Simulation summary

Q: What does r²SCAN give for a nanosheet of Zr2TiS6?
A: The E_vac − E_VBM is 6.47 eV.

Task: estimate the DFT-LDA result for a nanosheet of zirconium molybdate (+0.5% biaxial strain in its plane).
Answer: E_vac − E_VBM 8.91 eV

Q: What does HSE give for a sheet of ScAsSe2Te (remark: doubtful)?
A: The E_vac − E_VBM is 6.78 eV.

Task: estimate the r²SCAN result for a nanosheet of HfSSe (remark: doubtful).
Answer: E_vac − E_VBM 6.12 eV

Q: What does GGA-PBEsol give for a nanosheet of ordered PtSe0.25S1.75 (remark: doubtful)?
A: The E_vac − E_VBM is 6.32 eV.

Q: What does GGA-PBE give for a nanosheet of ZrHfS2Se2 (-1% biaxial strain in its plane)?
A: The E_vac − E_VBM is 5.75 eV.

Q: What does r²SCAN give for a sheet of HfTiS4?
A: The E_vac − E_VBM is 6.44 eV.

Q: What does revTPSS give for a sheet of HfZrN2Cl2 (remark: doubtful)?
A: The E_vac − E_VBM is 6.67 eV.

Q: What does r²SCAN+rVV10 give for a sheet of ZrTiSnSe6?
A: The E_vac − E_VBM is 5.99 eV.

Q: What does HSE give for a nanosheet of MoSeTe (remark: doubtful: the step to a band edge, which was taken from another method's bands, may not hold here)?
A: The E_vac − E_VBM is 4.22 eV.

Task: estimate the r²SCAN result for a nanosheet of tungsten diselenide.
Answer: E_vac − E_VBM 5.31 eV

Q: What does GGA-PBEsol give for a nanosheet of NiRuCl6 (-0.5% biaxial strain in its plane)?
A: The E_vac − E_VBM is 6.26 eV.

Task: estimate the DFT-LDA result for a sheet of ZnO (on the lattice of NiO).
Answer: E_vac − E_VBM 3.04 eV

Task: estimate the GGA-PBEsol result for a nanosheet of zinc chloride.
Answer: E_vac − E_VBM 7.73 eV

Task: estimate the HSE06@PBE result for a nanosheet of aluminium chloride (+2% biaxial strain in its plane).
Answer: E_vac − E_VBM 9.06 eV

Task: estimate the GGA-PBE result for a nanosheet of yttrium iodide.
Answer: E_vac − E_VBM 6.62 eV

Q: What does GGA-PBEsol give for a sheet of Hf2ZrS2Se4 (-1% biaxial strain in its plane)?
A: The E_vac − E_VBM is 5.61 eV.

Q: What does GGA-PBEsol give for a nanosheet of ordered GeS0.5Se0.5 (+2% biaxial strain in its plane)?
A: The E_vac − E_VBM is 4.69 eV.

Task: estimate the HSE06@PBE result for a nanosheet of SnSiS2Se2 (+3% biaxial strain in its plane) (remark: doubtful).
Answer: E_vac − E_VBM 6.84 eV

Q: What does PBEsol+D3(BJ) give for a nanosheet of bismuth(III) sulfide (-2% biaxial strain in its plane)?
A: The E_vac − E_VBM is 5.63 eV.

Q: What does GGA-PBEsol give for a sheet of MoTe4Br (-1% uniaxial strain in its plane, at right angles to a shortest lattice vector)?
A: The E_vac − E_VBM is 5.09 eV.

Task: estimate the HSE06@PBE result for a nanosheet of ordered Cd0.75Zn0.25Cl2.
Answer: E_vac − E_VBM 8.71 eV

Task: estimate the DFT-LDA result for a nanosheet of boron nitride.
Answer: E_vac − E_VBM 6.09 eV

Q: What does HSE give for a sheet of PbSe?
A: The E_vac − E_VBM is 4.87 eV.

Task: estimate the GGA-PBEsol result for a nanosheet of BiPb3Sb5Te12.
Answer: E_vac − E_VBM 5.12 eV

Task: estimate the DFT-LDA result for a nanosheet of ordered Sb2Se1.5Te1.5 (+3% biaxial strain in its plane).
Answer: E_vac − E_VBM 5.37 eV

Q: What does GGA-PBEsol give for a sheet of InSbTe3 (-0.75% biaxial strain in its plane) (remark: doubtful)?
A: The E_vac − E_VBM is 4.75 eV.

Task: estimate the r²SCAN result for a nanosheet of SrSbSe2F.
Answer: E_vac − E_VBM 4.78 eV

Task: estimate the LAK result for a nanosheet of ordered W0.5Mo0.5S2.
Answer: E_vac − E_VBM 6.04 eV

Task: estimate the r²SCAN result for a nanosheet of ordered InTe0.5Se0.5 (+2% uniaxial strain in its plane, at right angles to a shortest lattice vector, other dimensions held) (remark: doubtful).
Answer: E_vac − E_VBM 5.71 eV

Q: What does GGA-PBEsol give for a nanosheet of ordered In0.75Ga0.25Se (+4% biaxial strain in its plane)?
A: The E_vac − E_VBM is 5.76 eV.

Q: What does HSE03 give for a sheet of Sb2Se3 (on the lattice of Sb2S3)?
A: The E_vac − E_VBM is 5.29 eV.